## Ga2TeS [Fmmm]
r2SCAN results
calculated density: 4.863 g/cm^3
nearest-neighbor distance averaged over all atoms: 2.616 Å
unit-cell parameter a: 6.451 Å
unit cell dimension b: 11.08 Å
c lattice constant: 11.43 Å
average distance from the Ga site to its first coordination shell: 3.097 Å

## B2 CoAl [Pm-3m]
LDA results
calculated density: 6.554 g/cm^3
nearest-neighbor distance averaged over all atoms: 2.418 Å
unit-cell parameter a: 2.792 Å
mean Co-site bond distance (CN = 8): 2.418 Å
observed: density = 6.04 g/cm³ (cubic, theoretical density), a = 2.85 Å (CsCl type)

## Zr5C2N3 [R-3m], +2.4% biaxial strain parallel to (0001)
PBEsol results
mean atomic volume: 12.6 Å^3/atom

## LiPSe2 [Cc]
PET-OMat-S (machine-learned potential) results
bulk elastic modulus: 17 GPa